Q: What does PET-OMat-S (machine-learned potential) give for BaZnGa (P63/mmc)?
A: The shear modulus (Hill average) is 12.06 GPa, the Young's modulus (Hill average) is 32.10 GPa, the elastic constant C11 is 53.18 GPa, the elastic constant C12 is 30.75 GPa, the elastic constant C13 is 22.21 GPa and the elastic constant C33 is 37.46 GPa.

Q: What does PET-MAD-S 1.6 (machine-learned potential) give for SrLa2Zn3 intermetallic (P4/mmm)?
A: The shear modulus (Hill average) is 17.75 GPa, the Young's modulus (Hill average) is 46.04 GPa, the elastic constant C11 is 53.40 GPa, the elastic constant C12 is 29.08 GPa, the elastic constant C13 is 29.15 GPa and the elastic constant C33 is 58.64 GPa.